First-principles data

TaCo6Al5 (Cmmm) | r²SCAN | magnetic moment: 0.00 Bohr magnetons per atom
BiTe2 (C2/m) | rev-vdW-DF2 | magnetic moment: 0.00 Bohr magnetons per atom